Calculated properties

At the harmonic transition-state theory on optB88-vdW//rev-vdW-DF2 level, the reaction Rh(acac)(cod)* → Rh(CH3C(O)CHC(CH2)O)(cod)* + H* on Rh(211) precovered with 5.6 Al per nm² (1.78 nm² cell, acac: acetylacetonate, cod: 1,5-cyclooctadiene) (remark: the same calculation in rev-vdW-DF2 missed its lab check on clean surfaces' barriers; may be too fast, as any rise to the separated fragments isn't counted) shows a log10 of the reactive sticking coefficient at 300 °C of 0.0.
According to r2SCAN+rVV10 on rescaled rev-vdW-DF2 geometries, chlorine interstitial in the subsurface region of NbSi<sub>2</sub>(10-12) (Si-terminated) (1.0 Cl atoms/nm², most stable site up to 2.15 Å deep) (remark: the same calculation in rev-vdW-DF2 missed its lab check on pure metals; a host atom moved far off its site; metastable, as a structure with a displaced host atom lies over 1 eV lower) has a reaction energy for HCl(g) → Cl(absorbed) + ½ H<sub>2</sub>(g) (negative if exothermic) of 5.58 eV.
At the RPBE//rev-vdW-DF2 level, the reaction Ir(acac)3(g) + 11 HCOOH(g) → Ir(s) + 2 CO2(g) + 24 CO(g) + 43/2 H2(g) (acac: acetylacetonate) (remark: this method missed its lab check, putting depositions too far uphill) shows an electronic energy of reaction of 25.57 eV, a Gibbs free energy of reaction at 200 °C and 1 bar partial pressure of each gas of -3.66 eV, a Gibbs free energy of reaction at 300 °C and 1 bar partial pressure of each gas of -8.57 eV and a Gibbs free energy of reaction at 400 °C and 1 bar partial pressure of each gas of -13.50 eV.
At the r2SCAN+rVV10 level, a P-3m1 hexagonal La<sub>2</sub>O<sub>3</sub> (10-10) film, free-standing, 5 cation layers (indexed on a 3.9 × 3.9 × 6.1 Å cell, bare) (remark: not checked against measurements) shows a ⟨d<sub>M</sub>–O⟩ for μ_2-O at the higher-E<sub>vac</sub> surface of 2.22 Å, a mean atoms-in-molecules (AIM) charge per O atom bonded to 2 cations at the face whose vacuum level lies higher of -1.35 e, a ⟨d<sub>M</sub>–O⟩ for μ_4-O at the higher-E<sub>vac</sub> surface of 2.47 Å and a mean atoms-in-molecules (AIM) charge per O atom bonded to 4 cations at the face whose vacuum level lies higher of -1.39 e.
At the HSE level, the germanium-titanium pair (Ge<sub>Al</sub>–Ti<sub>Al</sub>) in AlN (in its lowest form at each charge) (remark: its two charges lie on unlike sites or axes; not checked against measurements) shows an E(+1/-1) - E<sub>VBM</sub> of 4.40 eV, a ∂(ε(+1/-1) − E<sub>VBM</sub>)/∂P of 19 meV/GPa and a shift per unit pressure of the (+1/-1) trap depth measured from the conduction band edge, E<sub>C</sub> − E<sub>T</sub> of 24 meV/GPa.
According to RPBE on r2SCAN geometries, the recoil ejection of Mo from the surface of bare β-Mo2N(001) (kick along the outward normal to the Mo atom, which has 2 Mo-N bonds to the surface and lies 0.43 Å below the highest atom, 1.44 nm² cell at 0 K) (remark: not checked against measurements) has an unrelaxed removal energy of neutral Mo (all atoms fixed) of 7.34 eV.
According to DLPNO-CCSD(T)/CBS//B3LYP-D4 plus ωB97M-V/SMD solvation, the aqueous hydrolysis of the silicon model compound Si(OH)<sub>3</sub>-SiH<sub>2</sub>SiH<sub>3</sub> at the Si-Si bond (3 further explicit waters, in pure water, associative path) (remark: this method missed its lab check; the change with temperature is unreliable) has a log10 of the per-bond transition state theory rate in s⁻¹ at 80 °C in pure H2O of -3.8 and a log10 of the per-bond transition state theory rate in s⁻¹ at 160 °C in pure H2O of -2.4.
At the r2SCAN + Landauer transport level, Cu at the Σ5(001) twist GB in fcc Al (substituting for Al, 1.25 solute atoms per nm²) (remark: this method missed its lab check on pure metals' clean boundaries; the solute changed the boundary's structure; may not be converged) shows a change in specific resistance relative to the clean grain boundary of 0.002 fΩ m², a resistance-area product of 0.284 fΩ m², an electron reflection coefficient R (mean) of 29.4 % and a Landauer conductance divided by cross-sectional area of 1.035 ×10¹⁵ S/m².
According to DD-PBE0 on HSE06 geometries, N on C's site next to S on C's site in C in Fd-3m (charge +2, spin 1/2, about C3v symmetry) has an integrated spin density summed over all C sites of 0.20 electrons, an integrated spin density summed over all N sites of 0.44 electrons and an integrated spin density summed over all S sites of 0.35 electrons.
According to r2SCAN+rVV10, AlN:Zn,Ti (8.33 and 8.33 cat%, respectively), layered hexagonal structure with the layers fixed flat (clamped to the wurtzite phase's (0001) plane at 0% biaxial strain, one quasi-random Al40Zn4Ti4N48 cell) (remark: not checked against measurements) has an energy referenced to the wurtzite film of 355.3 meV per formula unit.
According to PBEsol + Landauer transport, tungsten replacing ruthenium at a Σ5 (210)[001] symmetrical tilt boundary in CsCl-structured RuAl (0.84 solute atoms per nm²) (remark: the same calculation in r2SCAN missed its lab check on pure metals' clean boundaries; may not be converged) has a change in specific resistance relative to the clean grain boundary of 0.23 fΩ m², a resistance-area product of 1.93 fΩ m², an electron reflection coefficient R (mean) of 72.1 % and a Landauer conductance divided by cross-sectional area of 0.3731 ×10¹⁵ S/m².
According to G0W0@ωB97X-D3(BJ)//ωB97X-D3(BJ), gaseous NbF5(OMe2) (name: (dimethyl ether)pentafluoroniobium) (remark: not checked against measurements) has a binding energy of occupied level 7, counted from the highest, with levels of like energy grouped of 15.0 eV, a binding energy of occupied level 8, counted from the highest, with levels of like energy grouped of 15.3 eV, a binding energy of occupied level 9, counted from the highest, with levels of like energy grouped of 15.5 eV, a binding energy of occupied level 10, counted from the highest, with levels of like energy grouped of 16.1 eV, a binding energy of occupied level 11, counted from the highest, with levels of like energy grouped of 16.5 eV and a binding energy of occupied level 12, counted from the highest, with levels of like energy grouped of 17.0 eV.